Simulation summary

* ZrTi2SnSe8 (P2, No. 3): r²SCAN+rVV10 (remark: doubtful: it includes the strain energy of another functional's geometry) formation energy from the elements -1.10 eV per atom
* SrPbCl6 (R-3m, No. 166): rVV10 formation energy from the elements -1.44 eV per atom
* CaTl2Se2O8 (R-3m): r2SCAN formation energy from the elements -1.32 eV per atom
* Y2PtZn (P4/mmm, No. 123): AM05 formation energy from the elements -0.75 eV per atom
* Sr2TaNbO7 (Amm2, No. 38): PBEsol formation energy from the elements -3.10 eV per atom
* Cu5RhPt2 (P3m1, No. 156): r²SCAN-L (remark: doubtful: it includes the strain energy of another functional's geometry) formation energy from the elements 0.01 eV per atom
* PbSi6C3Ge4 (Cm, No. 8): r2SCAN (remark: doubtful: it includes the strain energy of another functional's geometry) formation energy from the elements 0.22 eV per atom
* Cs2KHSe2O8 (C2/m): MACE-MPA-0 (machine-learned potential) formation energy from the elements -1.43 eV per atom
* HfW2N (P4/nmm, No. 129): HSE06 formation energy from the elements -0.82 eV per atom
* ZrTaCSn (P3m1, No. 156), P3m1 atomic arrangement with 17% mixed pairs: PBEsol formation energy from the elements -0.66 eV per atom
* Cu3Co4Ag (Cm): PBEsol formation energy from the elements 0.16 eV per atom
* cubic SnTiO3 (Pm-3m), started as Pm-3m: WC formation energy from the elements -2.29 eV per atom
* Ba2SnTeS6 (Pmn21): SevenNet-l3i5 (machine-learned potential) formation energy from the elements -0.96 eV per atom
* BaMg2Hg3O6 (C2/m, No. 12): r2SCAN formation energy from the elements -1.66 eV per atom
* VAl2Fe (Cccm, No. 66): r2SCAN (remark: doubtful: it includes the strain energy of another functional's geometry) formation energy from the elements -0.14 eV per atom
* Ti3N (P6322): PBEsol formation energy from the elements -1.09 eV per atom
* NbIr2Fe (Cmcm, No. 63): MACE-MPA-0 (machine-learned potential) formation energy from the elements -0.41 eV per atom
* FeGa2 (Fddd, No. 70): PBEsol formation energy from the elements -0.17 eV per atom
* ScTaBi (I4/mmm): optPBE-vdW formation energy from the elements -0.21 eV per atom
* Sr3Al2O6 (R-3c, No. 167): PBEsol formation energy from the elements -2.81 eV per atom [experiment: Sr3Al2O6 (Pa-3): formation enthalpy -3544.7 kJ/mol (298 K)]
* Y3LuTe2SeS (Pm, No. 6): r2SCAN (remark: doubtful: it includes the strain energy of another functional's geometry) formation energy from the elements -1.80 eV per atom
* Zr6ZnBi2 (P-62m): LDA (remark: doubtful: it includes the strain energy of another functional's geometry) formation energy from the elements -0.35 eV per atom
* LaCuAuGa2 (I-4m2): r²SCAN+SOC formation energy from the elements -0.61 eV per atom
* SrCaTe4 (P4/nbm): vdW-DF3-opt1 formation energy from the elements -1.15 eV per atom